Simulation summary

InGaZnO4 with an amorphous structure, Zn atom (bonded to 5 O; to 4 O without the defect; 3.35 Å from the defect) at interstitial H (charge -1; as H on metal; nearest metals In at 1.9 Å, Ga at 2.0 Å, Zn at 2.6 Å, Ga at 3.1 Å and Zn at 3.4 Å) by r2SCAN meta-GGA (remark: such values missed their lab check; a learned potential made the glass; usually not the lowest form at this charge) -> ⁶⁷Zn NQCC (C_Q) -28.0 MHz, asymmetry parameter η of the electric field gradient tensor 0.68
polar orthorhombic (Pca21) ZrO2 with Y on 12.5% of the cation sites and Nb on 12.5% of the cation sites, zero stress, one Zr24Y4Nb4O64 SQS supercell, best unconstrained minimum-energy path found for switching 32 f.u. by DFT (PBEsol) (remark: not checked against measurements) -> polarisation switching barrier 15.9 meV per formula unit
H-terminated Si(111) with one H per top-layer Si atom, etch step (*Si)Ge(OH)3 → *Si(OH) + Ge(OH)2(g) (Ge(OH)2 leaving), lateral cell area of 1.15 nm² by ωB97M-V//r2SCAN+rVV10 with a CCSD(T) cluster correction (remark: r2SCAN+rVV10 missed its lab check on barriers) -> ΔE‡ 1.23 eV, activation energy of the reverse reaction, measured from the adsorbed products 1.16 eV
SiH3(NEt2) adsorbed on bare Rh(111), coverage 1.01 per nm², reacted: split into SiC4H10N (on Rh) and 3 × H (on Rh), 3 Si-H bonds opened by r2SCAN+rVV10 (remark: this method missed its lab check) -> reactive adsorption energy relative to the gas-phase molecule (negative = exothermic) -4.70 eV
non-crystalline In–Ga–Zn oxide with [In]:[Ga]:[Zn] = 2:3:1, H atom (neighbours Ga at 1.62 Å (which has 3 O), In at 2.08 Å (5 O); nearest O at 2.61 and 2.65 Å) at an O vacancy holding one H (charge -1; as H on metal; the missing O was bonded to 2 In, 1 Ga and 1 Zn; nearest metals In at 1.5 Å, In at 1.8 Å, In at 2.6 Å, In at 2.8 Å and Ga at 3.4 Å) by HSE06 on r2SCAN geometries (remark: such values missed their lab check, which had only other elements; a learned potential made the glass; metals trap two of the electrons, and in HSE06 such forms are almost never as stable as charge +1) -> nuclear quadrupole coupling constant C_Q of ²H 0.080 MHz, asymmetry parameter η of the electric field gradient tensor 0.10
bare Cu(111), O atom (bonded to S, and to Cu of the surface) of intact adsorbed MeSO3H, coverage 1.14 per nm² by r2SCAN ΔSCF on r2SCAN+rVV10 geometries (remark: its lab check passed, but had no case like this) -> Fermi-referenced O 1s XPS binding energy calibrated to a single measured peak 532.19 eV
Σ7 (321)[-111] symmetric tilt grain boundary in rock-salt TiC by RPBE (remark: not checked against measurements) -> work of separation (W_sep) 3.26 J/m²
the bcc W(110) / 12.3 H atoms per nm² / bcc W(110) junction, listed from the bottom up, close-packed rows parallel by RPBE (remark: the same calculation in r2SCAN missed its lab check; an idealized interface; a lower structure may exist) -> work of separation at the weakest cut 4.07 J/m²
the gas-phase ion-pair formation e⁻ + cyclopentanone → C5H7O⁺ (SMILES O=C1[CH]CCC1) (rearranged) + H⁻ + e⁻ by CCSD(T)//ωB97X-D3(BJ) (remark: not checked against measurements) -> thermochemical threshold at 0 K 10.59 eV
gas-phase dissociation SiH2(iPr) → SiH(iPr) + H by PBE0-D3(BJ)//ωB97X-D3(BJ) (remark: not checked against measurements) -> bond dissociation energy at 0 K 2.90 eV
amorphous HfO2 after F-for-OH substitution at 6.7 nm⁻², from an initial OH coverage of 6.7 nm⁻², lateral cell area of 1.20 nm² by HSE06//r2SCAN+rVV10 (remark: a rebuilt layer, which a real surface needn't reach; one patch of a glass that a learned potential made) -> ΔE_vac vs. the unmodified surface (referenced to the potential deep in the slab) 2.06 eV
bare (111)-oriented aluminum surface, O atom (in Cl2MoO2; bonded to Mo, and to 3 Al of the surface; one of 2 alike) of reacted MoO2Cl2 (split into ClMo (on Al), 2 × O (on Al) and Cl (on Al)), adsorbed at a surface density of 0.91 × 10¹⁴ per cm² by RPBE ΔSCF on r2SCAN+rVV10 geometries (remark: not checked against measurements; other products may be lower) -> chemical shift of the oxygen 1s binding energy relative to oxygen bonded to molybdenum in MoO2Cl2 vapour, corrected by adding the work function of the adsorbate-free surface -3.16 eV
interstitial H atom close to the interface between SiO2 and Si(001) (model no. 2), site in a-SiO2 at 5.3 Å from interface no. 1, bound to 1 O in the +1 state and to 1 Si in the -1 state by HSE06 hybrid DFT (remark: one site in one model; this method missed its lab check) -> isotropic 1H hyperfine splitting constant of the atom bearing the most spin density, in the 0 charge state 1460.8 MHz
Hf-doped rutile TiO2 (1 Hf replacing Ti in 8 formula units), (101)-oriented film, in-plane lattice fixed to that of MoO2, space group P1, axes as in undistorted rutile by DFT (PBEsol) (remark: the same calculation in PBEsol on the r2SCAN+rVV10 structure missed its lab check; for one orientation of the dopants) -> high-frequency dielectric constant along a 6.05, ε^∞_bb 6.30, optical-frequency dielectric constant for E ∥ c 7.83
wz-Al0.67Sc0.33N with a cation-site La concentration of 16.7%, biaxially strained (-3%) (0001) film, single Al24Sc16La8N48 SQS, coherent polarization reversal through the layered hexagonal phase by r2SCAN+rVV10 (remark: not checked against measurements) -> polarisation switching barrier 379.0 meV per formula unit, relative energy of the reversed state (initial state = 0, dopants not redistributed) 1.1 meV per formula unit, half the switched polarization along c 112.7 μC cm⁻²
electron-attachment-induced NH2 loss from gas-phase ZrCl2(NH2) giving ZrCl2⁻ by CCSD(T)//ωB97X-D3(BJ) (remark: not checked against measurements) -> thermochemical threshold at 0 K 3.02 eV
bare CoSi2(111), ending in a Si-Co-Si trilayer, reacted O3 (split into 2 × O (on Si) and O (on Co and Si)), coverage 0.91 per nm² by r2SCAN on r2SCAN+rVV10 geometries (remark: other products may be lower) -> post-adsorption work function φ 4.89 eV
TiCl on the Si/Ti-terminated C54 TiSi2(131) surface (a < b < c setting) by optB88-vdW//rev-vdW-DF2 (remark: the same calculation in rev-vdW-DF2 missed its lab check) -> formation energy w.r.t. Ti(s) + HCl(g) + H2(g) -2.45 eV
Ag self-diffusion along the Σ17 (410)[001] symmetric tilt grain boundary in fcc Ag by r2SCAN meta-GGA (remark: this method missed its lab check; may depend on the cell's width) -> minimum activation energy over directions, referenced to bulk diffusion -1.24 eV
reaction Zr(Cp)* → Zr* + (Cp)* on Si-terminated ZrSi2(021) (axes c < a < b) by r2SCAN+rVV10//rev-vdW-DF2 (remark: the same calculation in rev-vdW-DF2 missed its lab check; the saddle has no imaginary mode on a rigid slab; the surface itself rearranges; DFT didn't follow the whole path) -> forward barrier E_a,fwd, referenced to the adsorbed reactant 3.18 eV
amorphous WO3, OH coverage 4.1 nm⁻² (native WOx model), reaction MoO2Cl2 → MoO2Cl* + Cl*, supercell area 1.46 nm², p_gas = 10 Pa by transition-state theory on r2SCAN+rVV10 (remark: this method missed its lab check on sticking probabilities; one patch of a glass that a learned potential made; the product can fall back, so it assumes a further step that takes 1 s; the saddle may be that of another motion; with estimated vibrations) -> log10 of the net rate per site in s⁻¹ at 150 °C, for this reaction in the absence of competing ones -6.9, log10 of the net rate per site in s⁻¹ at 250 °C, for this reaction in the absence of competing ones -8.2, log10 of the net rate per site in s⁻¹ at 350 °C, for this reaction in the absence of competing ones -9.1, log10 of the net rate per site in s⁻¹ at 450 °C, for this reaction in the absence of competing ones -9.8
wurtzite-type GaN with strontium substituted on 4.17% and silicon on 4.17% of the cation sites, no applied stress, one SQS realization with cell contents Ga44Sr2Si2N48 by HSE06 hybrid DFT (remark: not checked against measurements) -> square of the thickness-mode electromechanical coupling factor k_t 1.6 %
perovskite CaTiO3 with 1 Ti replaced by Zr in a supercell of 8 formula units, stress-free, space group P1, pseudocubic axes a ≤ b ≤ c by DFT (PBEsol) (remark: the same calculation in PBEsol on the r2SCAN+rVV10 structure missed its lab check) -> high-frequency dielectric constant along a 5.88, ε^∞_bb 5.89, optical-frequency dielectric constant for E ∥ c 5.83
a-HfO2/a-SiO2 MIM structure (TiN(001) electrodes, added O dose of 1.7 × 10¹⁴ atoms/cm²), Ti atom (bonded to 5 N at 1.98 to 2.12 Å; in the electrode's outer plane against the amorphous SiO2) in a stack by r2SCAN meta-GGA (remark: one small model of the interface) -> q_Bader(Ti) in the ground state 1.88 e
gaseous AlMeCl, name: chloro(methyl)aluminium by binary-encounter-Bethe (BEB) theory on Hartree-Fock orbitals with an ωB97M-V threshold (remark: not checked against measurements) -> Maxwell-averaged electron ionisation rate coefficient ⟨σv⟩ at T_e = 2 eV 5.2e-16 m³/s, Maxwell-averaged electron ionisation rate coefficient ⟨σv⟩ at T_e = 3 eV 3.1e-15 m³/s, Maxwell-averaged electron ionisation rate coefficient ⟨σv⟩ at T_e = 5 eV 1.7e-14 m³/s, Maxwell-averaged electron ionisation rate coefficient ⟨σv⟩ at T_e = 10 eV 7.6e-14 m³/s
single Ir adatom at an A-type step on Ir(111) with Ni in every other edge site by transition-state theory on PBEsol (remark: the same calculation in r2SCAN+rVV10 missed its lab check on barriers; the adatom is metastable, as it's lower once it enters or rearranges the surface; the added element's arrangement is assumed) -> jump rate per path parallel to the step at its foot, 25 °C 2.1e-12 s⁻¹, jump rate per path parallel to the step at its foot, 100 °C 1.6e-07 s⁻¹, jump rate per path parallel to the step at its foot, 250 °C 0.058 s⁻¹, jump rate per path parallel to the step at its foot, 400 °C 71 s⁻¹
a-InZnO (In:Zn = 1:3), Zn atom (bonded to 4 O; 2.62 Å from the defect) at interstitial H (charge +1; as a hydroxyl; nearest metals Zn at 2.5 Å, Zn at 2.5 Å, Zn at 2.5 Å, Zn at 2.6 Å and Zn at 2.7 Å) by r2SCAN meta-GGA (remark: such values missed their lab check; a learned potential made the glass; the sign means little, as η is near 1) -> ⁶⁷Zn NQCC (C_Q) 18.1 MHz, asymmetry parameter η of the electric field gradient tensor 0.96
elementary step CCC* → C2* + C* on the silicon-terminated (011) surface of PtSi (indexed with b < a < c) by harmonic transition-state theory on r2SCAN+rVV10//rev-vdW-DF2 (remark: the same calculation in rev-vdW-DF2 missed its lab check on barriers; the barrier may be too low, as DFT didn't follow the whole path) -> log10 of the backward rate constant in site⁻¹ s⁻¹ at 300 °C and unit coverages 4.8
tetragonal PdBi2 [I4/mmm], relaxed using the r2SCAN functional by LAK + Boltzmann transport with a constant mean free path (remark: not checked against measurements; without dispersion, so weakly bound layers or chains may lie too far apart; the lattice has imaginary phonons at 295 K in one or more functionals) -> transverse ordinary magnetoresistance Δρ/ρ_0 (three-axis mean, B × mean free path = 100 T·nm) 1.2 %, transverse ordinary magnetoresistance Δρ/ρ_0 (three-axis mean, B × mean free path = 1000 T·nm) 41 %, orbital contribution to the longitudinal magnetoresistance at Bλ = 100 T nm, averaged over x, y and z 0.63 %, orbital contribution to the longitudinal magnetoresistance at Bλ = 1000 T nm, averaged over x, y and z 19 %
(100)-oriented Si0.5Ge0.5 in the 2×1 dimer reconstruction with one chemisorbed H at every dimer atom, C atom (in C2H6N; bonded to 3 H and N; one of 2 alike) of reacted Sn(NMe2)4 (split into C6H18N3Sn (on Ge) and C2H6N (on Si)), adsorbed at a surface density of 0.82 × 10¹⁴ per cm² by HSE06 ΔSCF on r2SCAN+rVV10 geometries (remark: its lab check passed, but had no case like this; one random arrangement of the alloy; other products may be lower) -> C 1s core-level binding energy (CLBE, from the surface's pre-adsorption vacuum level, aligned to one measured peak) 289.79 eV
a-Si3N4 with 4.3 NH2/nm² and 4.3 NH/nm², tricarbonyl(trimethylenemethane)ruthenium adsorbed on a full inhibitor layer of butylamine (bound by BuNH2 → C4H11N*; 1.7 per nm²), less one molecule per cell,, supercell area 1.16 nm², p_gas = 10 Pa by transition-state theory on optB88-vdW//r2SCAN+rVV10 (remark: not checked against measurements; one patch of a glass that a learned potential made; the slab has a lower form; with estimated vibrations) -> log10 of the equilibrium fractional coverage by the intact molecule at 250 °C, ignoring reactions -5.8
[Au(CH4N2S)2]⁺(aq), linear, singlet, ligand bound by 2 S; ligand, in any protonation state: thiourea by ωB97M-V/SMD//B3LYP-D4 with no outer waters -> Au–ligand Wiberg bond order (S donor) 0.46